Simulation summary

PET-MAD-S 1.6+D3(BJ) (machine-learned potential) run on ZnMgSe2 [P-6m2] finished: ΔEf = -1.02 eV/atom
DFT (PBEsol) run on Al2MnGe [P6_3/mmc] finished: ΔEf = -0.19 eV/atom
WC run on FeRuBa2Se6 [Fm-3m] (remark: doubtful: it includes the strain energy of another functional's geometry) finished: ΔEf = -0.76 eV/atom
PET-OMat-S (machine-learned potential) run on Sn3Si3N8 [R3] finished: ΔEf = -0.26 eV/atom
DFT-LDA run on MoReNb4 [Cmmm] (remark: doubtful: it includes the strain energy of another functional's geometry) finished: ΔEf = -0.17 eV/atom
r2SCAN+rVV10 run on PtSn2Se6 [C2/m] finished: ΔEf = -0.46 eV/atom
r2SCAN+rVV10 run on YRh2Al2 [I4/mmm] (remark: doubtful: it includes the strain energy of another functional's geometry) finished: ΔEf = -0.91 eV/atom
N12 run on LiIn3P2Te2 [P-4m2] finished: ΔEf = -0.33 eV/atom